1. O2SiSnSr6 (Fm-3m): TPSS (remark: doubtful: it includes the strain energy of another functional's geometry) mixing enthalpy with respect to Pm-3m Sr3SnO and Pm-3m Sr3SiO 4.503 meV/atom